First-principles data

bixbyite In$_2$O$_3$, nitrogen interstitial, charge 0, C1 symmetry, local vibrational mode: the 3rd highest of 3, in a phonon gap by r²SCAN -> fractional contribution of the defect's nitrogen atom to the kinetic energy of the mode 0.42, modal KE fraction (nearby O, higher value of 2) 0.12, fractional contribution of a nearby oxygen atom to the kinetic energy of the mode (lesser of 2 such contributions) 0.08, modal KE fraction (In neighbour, 2.16 Å from defect N) 0.05, modal KE fraction (In neighbour, 2.13 Å from defect N) 0.03, angular deviation from ⟨111⟩ of the motion of the nitrogen atom in the defect 13 degrees
Cl-terminated Si$_{0.5}$Ge$_{0.5}$(100)-(2×1) surface with one Cl per dimer atom, etch step (*Ge)(*Si)SiCl2 → the surface without it + SiCl2(g) (SiCl2 leaving; once the site has reacted with 1 HCl), lateral cell area of 1.22 nm² by rev-vdW-DF2//r2SCAN+rVV10 (remark: not checked against measurements; includes the strain of a crowded layer; one random arrangement of the alloy; the product is barely a minimum) -> reaction energy with the adsorbed products as the final state 1.64 eV
aqueous reaction in which water, with the aid of HF, breaks the Si-F bond on post-halogen-etch silicon (modeled as the cluster SiH$_2$(SiH$_3$)-F), associative pathway, 3 additional explicit waters, etchant concentration 1 mol/L by PBE0-D3(BJ)/SMD//B3LYP-D4 (remark: this method missed its lab check; the change with temperature is unreliable) -> log10 of the reaction rate per bond in 1/s from the Eyring equation at 80 °C with 1 M etchant 2.7
one V atom on a substrate-free 1H-MoSe$_2$ single layer with an isolated Se vacancy in the upper atomic plane of Se, deposited from above, final relaxed position, 80 atoms in the periodic sheet by r2SCAN+rVV10 -> highest occupied level relative to vacuum on the atom side -5.11 eV, E$_{LUMO}$ vs. vacuum level on the side with the atom -4.09 eV
polar o-ZrO$_2$ with 6.25% of the cations replaced by Ce, (111) film, +2% biaxial strain, Zr$_{30}$Ce$_2$O$_{64}$ SQS cell, homogeneous polarization switching via the tetragonal phase by LDA (remark: the same calculation in r2SCAN+rVV10 missed its lab check; the tetragonal structure is distorted; real films switch at far lower fields) -> forward intrinsic coercive field (maximum-slope estimate from the switching path) 6.0 MV/cm, intrinsic coercive field from the maximum slope of the switching path, backward 6.0 MV/cm
Ru$_2$Al$_3$ [I4/mmm], Cl substituting for Ru in an off-center position by LAK + defect scattering theory (remark: not checked against measurements) -> average residual resistivity per at.% over crystal directions, dilute limit 65.2 μΩ cm per at.%
gaseous MoO2Cl2(OH2) by PBE0-D3(BJ) -> μ 4.13 D, highest occupied molecular orbital (HOMO) energy -9.43 eV, computed HOMO–LUMO gap 6.36 eV, zero-point vibrational energy 90.2 kJ mol⁻¹, S°(298 K) 394 J/(mol K), harmonic wavenumber of the most intense infrared absorption 396 1/cm
hexagonal La$_2$O$_3$, oxygen self-interstitial, ground-state configuration in each charge state by r²SCAN (remark: not checked against measurements) -> relaxation volume of the defect with charge -2, electron chemical potential at the VBM 9.1 Å³, relaxation volume ΔV$_{rel}$ of the -2 charge state, Fermi energy at the conduction band edge 8.5 Å³, formation energy shift per percent of tensile biaxial (001) strain, q = -2, at E$_F$ = E$_V$ -208 meV/%, ∂E$_{form}$/∂ε for [100] uniaxial loading with free lateral relaxation, tensile strain positive, charge -2, Fermi energy at the VBM -40 meV/%
4H-SiC(000-1) covered by adsorbed hydrogen, reaction Al(CH3)3(g) + H* → Al(CH3)2* + CH4(g) (exchange with a surface group; the two bonds swap partners) at a surface C atom, periodic cell with a 0.98 nm² cross section by r2SCAN+rVV10 (remark: not checked against measurements) -> pre-reaction adsorption energy (negative = energetically favorable) -0.46 eV, reaction energy after byproduct desorption, relative to the separated reactants -0.70 eV, ΔE (separated reactants → adsorbed products, before desorption) -0.86 eV, desorption energy of the gaseous byproduct 0.16 eV
silylation channel of the gas-phase HfCl$_4$ + SiHCl$_3$ reaction leading to Hf(SiCl$_3$)Cl$_3$ + HCl by PBE0-D3(BJ)//ωB97X-D3(BJ) (remark: not checked against measurements) -> heat of reaction ΔH at 298 K 184.3 kJ mol⁻¹
reaction 3 Mo(CO)6(g) + 4/3 SiH3Cl(g) → Mo3Si(s) + 1/3 SiCl4(g) + 18 CO(g) + 2 H2(g) by r2SCAN+rVV10//rev-vdW-DF2 (remark: this method missed its lab check, putting depositions too far uphill) -> electronic energy change of the reaction, ΔE 14.18 eV, Gibbs reaction energy at 200 °C, all gases at 1 bar each 2.49 eV, Gibbs reaction energy at 300 °C, all gases at 1 bar each 0.27 eV, Gibbs reaction energy at 400 °C, all gases at 1 bar each -1.92 eV
amorphous SiO2 with 4.1 Si-CH3 per nm², one impact of a neutral 25 eV Ar atom, incident along the normal, aimed at a point 0.1 Å from the highest Si atom, on a line that passes 1.28 Å from H 1.7 Å above the top and 1.40 Å from C 0.8 Å above the top, slab at 0 K, depths below the host's highest atom, negative above it by r2SCAN molecular dynamics (remark: one trajectory, not a mean; a learned potential made the glass) -> distance from the projectile to the nearest atom at 37.2 fs 1.62 Å, distance from the projectile to the nearest atom at 54.2 fs 2.23 Å, distance from the projectile to the nearest atom at 70.6 fs 2.96 Å, distance from the projectile to the nearest atom at 85.6 fs 3.05 Å, distance from the projectile to the nearest atom at 116 fs 2.84 Å, distance from the projectile to the nearest atom at 130.8 fs 3.24 Å
reaction Ni(CH2CHCH2)* → Ni* + CH2CHCH2* on Ni-terminated δ-Ni2Si(100) (axes b < a < c) by RPBE//rev-vdW-DF2 (remark: this method puts whole depositions too far uphill) -> energy change of the surface reaction, each species adsorbed on its own -0.12 eV
amorphous indium-gallium oxide (1:1 In:Ga), O atom (bonded to 4 In at 2.10 to 2.25 Å), defect-free quenched configuration #1 by HSE06 on r2SCAN geometries (remark: such values missed their lab check; a learned potential made the glass) -> ¹⁷O quadrupole coupling C_Q (eQV_zz/h) -2.04 MHz
rhombohedral HfO$_2$ (111) slab model (space group R3, No. 146, 4 cation layers, no substrate), indices referred to a 5.1 × 5.1 × 5.1 Å cell, clean surfaces, faces labeled by the as-cut polarization by HSE06 on r2SCAN+rVV10 geometries (remark: not checked against measurements; the film left that phase as it relaxed, and what it became depends on the search; the k-mesh can miss a band edge) -> IE (positive polar face) 6.08 eV, ionisation energy I of the surface with negative bound charge 7.99 eV, EA of the positively polarized surface 1.79 eV, EA (negative polar face) 3.70 eV, computed band gap (counting any surface states) 4.29 eV
amorphous indium-zinc oxide (1:3 In:Zn), O atom (bonded to 1 In and 3 Zn; 2.97 Å from the defect) at an O vacancy (charge +2; the missing O was bonded to 2 In and 2 Zn; nearest metals Zn at 1.8 Å, Zn at 2.4 Å, In at 2.6 Å, Zn at 2.6 Å and In at 2.7 Å) by r²SCAN (remark: such values missed their lab check; a learned potential made the glass) -> ¹⁷O quadrupole coupling C_Q (eQV_zz/h) -2.28 MHz, quadrupole asymmetry parameter η 0.63
diffusion of the Al self-interstitial in bulk CsCl-type RhAl by PBEsol (remark: not checked against measurements) -> energy barrier for migration 0.19 eV
gas-phase ligand exchange Al(CH3CH(CH3)O)(CH3)2 + Si2H6 → AlH(CH3CH(CH3)O)(CH3) + CH3SiH2SiH3 by r2SCAN-D4//ωB97X-D3(BJ) (remark: not checked against measurements) -> heat of reaction ΔH at 298 K 6.7 kJ mol⁻¹
sublimation Os2(C5HF6N2)2(CO)6(s) → Os2(C5HF6N2)2(CO)6(g) (C5HF6N2 has SMILES FC(F)(F)c1cc(C(F)(F)F)[n-]n1), molecular crystal, sp. gr. P-421m, Z(primitive) = 2 by rev-vdW-DF2 (remark: this method missed its lab check on differences between like compounds) -> change in zero-point vibrational energy (ZPVE) upon sublimation -3.6 kJ mol⁻¹
Si(100)-(2×1), with one H on each dimer atom, band of the Si-H stretch of SiH bonded to three Si (5 modes per cell) at the reacting site before the step Si-H* + MoCl5 → Si-MoCl4* + HCl, 1.2 nm² cell by r2SCAN+rVV10 (remark: not checked against measurements; this method's intensities are noisy on Si and Ge, and weak ones by twofold or more) -> absolute IR intensity A per cell (E-field perpendicular to the surface) 86 km/mol
polar orthorhombic (Pca2_1) HfO$_2$, Sn on 6.25% of cation sites, uncompensated O vacancies on 1.56% of O sites, unstressed, a single quasi-random Hf$_{30}$Sn$_2$O$_{63}$ supercell, uniform P reversal in which polar and spacer layers trade places by r²SCAN (remark: the same calculation in r2SCAN+rVV10 missed its lab check; real films switch at far lower fields) -> forward intrinsic coercive field (maximum-slope estimate from the switching path) 15.2 MV/cm, intrinsic coercive field from the maximum slope of the switching path, backward 16.3 MV/cm
single silver adatom on suspended monolayer PtS$_2$ (1T polytype) without defects by rev-vdW-DF2 on r2SCAN+rVV10 geometries (remark: the same calculation in r2SCAN+rVV10 missed its lab check; the highest hop lies on one face, not in the crossing) -> E$_{TS}$ (through-sheet penetration, free atom = 0) 1.78 eV
Si dangling bond (backed by three Si) near the interface of HfO2/SiO2 on Si(001) (model 2), bottom interface Si(001)/SiO$_2$, no. 4, 0.6 Å on the Si side by r²SCAN (remark: one site in one model; one charge is only metastable; the same calculation in HSE06 failed its lab check) -> +1/0 trap level above the silicon valence band edge -0.26 eV
Si + Cu system (two neutral atoms in free space), lowest-energy electronic solution found, head-on encounter, energy as E$_{CM}$ by scalar-relativistic ωB97M-V (remark: not checked against measurements) -> minimum internuclear distance at a collision energy of 1000 eV 0.4614 Å, minimum internuclear distance at a collision energy of 3000 eV 0.3077 Å